Simulation summary

According to PBE0-D3(BJ)//ωB97X-D3(BJ), the gas-phase dissociative electron attachment e⁻ + FeH2(CO)2 → FeH(CO)2 + H⁻ (remark: not checked against measurements; a ground state's spin is unsure) has a thermochemical threshold at 0 K of 1.87 eV.
According to r2SCAN+rVV10, wurtzite AlN alloyed with Gd at 8.33% of the cation sites (film orientation (0001), biaxial strain -1%, one Al$_{44}$Gd$_{4}$N$_{48}$ SQS, switching path: uniform, via layered hexagonal) has a half the switched polarization along c of 132.3 μC/cm2, a mean anion shift relative to the cation sublattice of 1.209 angstrom and an effective charge per anion over the polarisation reversal path of -2.95 e.
At the r2SCAN+rVV10 level, the reaction O-SiMe3* + GaMe3 → O-GaMe2* + SiMe4 (inhibitor's displacement; following O-H* + SiMe3(NMe2) → O-SiMe3* + HNMe2; the grafted Si is bonded to one O of the surface) on hydroxylated α-cristobalite SiO$_{2}$(101) with 4.9 single silanols per nm² (1.63 nm² supercell) shows a R(Ga-O) in the transition-state geometry, new bond of 1.96 angstrom, a R(Si-C) in the transition-state geometry, new bond of 2.34 angstrom, a transition-state interatomic distance of the Si–O bond broken in the reaction of 2.14 angstrom, a transition-state interatomic distance of the Ga–C bond broken in the reaction of 2.11 angstrom and a lower bound on ν‡ (imaginary mode, absolute value) of 187 1/cm.
At the RPBE on r2SCAN+rVV10 geometries level, single Mg atom on freestanding pristine monolayer HfS$_{2}$ in the 1T phase (remark: the same calculation in r2SCAN+rVV10 missed its lab check; may not be converged) shows a depth of the deepest binding site below the free-atom energy (positive if bound) of 0.95 eV and an energy of the transition state for crossing the sheet, with the free atom as zero of 2.59 eV.
According to scalar-relativistic r2SCAN, an isolated pair of neutral N and Mo atoms (lowest electronic state found, classical scattering by the repulsive part of the potential, by centre-of-mass energy) (remark: not checked against measurements) has a σ$_{MT}$(E = 100 eV) of 2.44 Å², a σ$_{MT}$(E = 300 eV) of 1.52 Å², a σ$_{MT}$(E = 1000 eV) of 0.741 Å² and a σ$_{MT}$(E = 3000 eV) of 0.329 Å².
At the rev-vdW-DF2 level, O absorbed interstitially just beneath the RhAl(110) surface with Al/Rh termination (oxygen overlayer of 5.3 atoms/nm² (4 per cell), most loosely bound atom at its most stable interstitial site within a depth of 2.15 Å, others left adsorbed) (remark: this method missed its lab check on pure metals) shows an energy relative to the adsorbed state O* of 2.13 eV.
According to HISS, interstitial Sc in diamond cubic Si [Fd-3m] (net spin 1 μB at charge +2 and 2 μB at charge +1) (remark: the spin is unsure) has an offset ΔQ of the potential energy curve minima for charge states +2 and +1 of 0.87 amu^½ Å and a peak atomic displacement for the +2/+1 charge-state pair of 0.06 angstrom.
At the optB88-vdW//rev-vdW-DF2 level, the reaction W((CH3)3CN)2(N(CH3)2)2* → W(CH3C(CH2)(CH3)N)((CH3)3CN)(N(CH3)2)2* + H* on W(110) (remark: the same calculation in rev-vdW-DF2 missed its lab check) shows an energy barrier for the surface reaction from the adsorbed initial state of 0.64 eV and an E$_{a}$,app (from the gas-phase reactant) of -3.97 eV.
According to RPBE//r2SCAN+rVV10, a full inhibitor layer of aniline (bound by aniline → C6H6N* + ½ H2) on Ru (0001), bare (1.57 nm² supercell, coverage of 1.9 molecules/nm²) (remark: r2SCAN+rVV10 missed its lab check on layers' densities and losses) has a mean reaction energy, ΔE$_{rxn}$, per molecule of -0.24 eV and an energy change on re-adsorption of the most loosely bound inhibitor molecule of 0.10 eV.
At the r²SCAN level, fcc Cu symmetric tilt Σ5 (310)/[001] GB with Co solute (Cu substitutional site, 2.7 Å off the boundary plane, 1 solute/0.81 nm²) (remark: this method missed its lab check) shows an E$_{seg}$ relative to a substitutional site in bulk Cu (negative if bound) of 0.03 eV.
According to DD-PBE0 on HSE06 geometries, germanium replacing nitrogen (Ge$_\text{N}$) in wurtzite gallium(III) nitride (defect charge +2, electron spin 3/2, point symmetry close to C_3v) has a total spin population on the Ga atoms of 0.59 electrons, a total spin population on the Ge atoms of 1.26 electrons and a total spin population on the N atoms of 1.15 electrons.
According to DD-PBE0 on HSE06 geometries, the vacancy–phosphorus complex (V$_\text{C}$–P$_\text{Si}$) in 4H-silicon carbide (4H polytype, charge 0, spin 1/2, on the quasi-cubic site of C and the quasi-cubic site of Si, about Cs symmetry, nucleus: Si with 3 C at 1.89 to 1.98 Å, 3.01 Å from the atom with the most spin, mean of 2 alike) has an atomic spin population (Voronoi partitioning) of 0.094 electrons.
According to harmonic transition-state theory on r2SCAN+rVV10//rev-vdW-DF2, SiBr$_{3}$Cl* → SiBr$_{3}$* + Cl* on the Si-terminated tetragonal MoSi$_{2}$(112) surface (remark: the same calculation in rev-vdW-DF2 missed its lab check on barriers) has a log10(k$_{f}$/s⁻¹) at 200 °C of 4.6, a log10(k$_{f}$/s⁻¹) at 300 °C of 6.2, a log10(k$_{f}$/s⁻¹) at 400 °C of 7.3, a base-10 logarithm of the per-site reverse rate constant in s⁻¹ at 300 °C and unit coverages of -8.3 and a log10 of the reactive uptake coefficient per gas-surface collision at T = 300 °C of -6.4.
At the r2SCAN+rVV10//rev-vdW-DF2 level, the reaction NbCp(CO)4(g) + Si2Cl6(g) + 23/6 H2(g) → NbSi2(s) + 5/3 CH3CCH(g) + 4 CO(g) + 6 HCl(g) (remark: this method missed its lab check, putting depositions too far uphill) shows a ZPE-uncorrected reaction energy (electronic energies only) of 9.26 eV, a reaction free energy at 200 °C with each gas at 1 bar of 4.66 eV, a reaction free energy at 300 °C with each gas at 1 bar of 3.75 eV and a reaction free energy at 400 °C with each gas at 1 bar of 2.85 eV.
According to r2SCAN with HSE06 band edges, a manganese interstitial (Mn$_\text{i}$) in beta-silicon nitride [P6$_{3}$/m, No. 176] (remark: a lower state may be missing) has a zero-phonon line (ZPL) for electron capture at q = +2 of 2.98 eV, a structural relaxation energy after a defect of charge +2 captures an electron of 0.55 eV, an average vibrational quantum for electron capture by a centre of charge +2 of 88 meV, a lower-bound estimate of the Huang–Rhys parameter S for electron trapping in charge state +2 of 6.3, a classical barrier for electron capture by multiphonon emission at a center of charge +2 of 2.66 eV and a photoluminescence linewidth at 300 K for recombination of a conduction-band electron with the defect in charge state +2 of 0.54 eV.
At the r²SCAN level, nickel on Al sites in the NiAl(110) / Ta-terminated WC-type TaN(0001) coincidence interface (substituting on the most open Al site, one antisite atom per 1.51 nm², matched at 13:20 surface cells, rotated by 16.1°, TaN strained by 1.5% and -0.6%) (remark: not checked against measurements; an idealized interface, with no sites tried inside the TaN) shows an E$_{seg}$ vs. substitutional solute in bulk NiAl (E$_{seg}$ < 0: segregation favored) of -0.35 eV.